First-principles data

Task: estimate the r²SCAN result for a Ga atom (neighbours O at 1.82, 1.87 and 1.91 Å; H at 1.55 Å; nearest metal Ga at 3.12 Å; 1.55 Å from the defect) at an O vacancy holding one H (charge -1; as H on metal; the missing O was bonded to 1 In, 1 Ga and 2 Zn; nearest metals Ga at 1.9 Å, Zn at 2.4 Å, Zn at 2.5 Å, In at 2.9 Å and Ga at 3.4 Å) in InGaZnO4 quenched into the amorphous state at 270 K ps⁻¹ (remark: not checked against measurements; a learned potential made the glass; it may ionize in a larger cell; metals trap two of the electrons, and in HSE06 such forms are almost never as stable as charge +1; without the cell's charged background, about 0.2 eV higher per unit of positive charge; with the core hole its sign may differ).
Answer: Ga 1s binding energy shift in the initial-state approximation, relative to the Ga mean in the pristine film 0.14 eV and initial-state Ga 1s core-level shift (CLS) from the same atom's binding energy in the pristine structure -0.03 eV

Task: estimate the r²SCAN result for a Ga atom (with a share of the trapped electrons; neighbours O at 1.92, 1.94 and 1.97 Å; nearest metal Ga at 2.87 Å; 1.43 Å from the defect) at an O vacancy (charge 0; the missing O was bonded to 4 Ga; nearest metals Ga at 1.4 Å, Ga at 2.0 Å, Ga at 2.1 Å, Ga at 2.2 Å and Ga at 3.4 Å) in amorphous Ga2O3 (remark: not checked against measurements; a learned potential made the glass; with the core hole its sign may differ).
Answer: Ga 1s binding energy shift in the initial-state approximation, relative to the Ga mean in the pristine film -0.34 eV and initial-state Ga 1s core-level shift (CLS) from the same atom's binding energy in the pristine structure -0.37 eV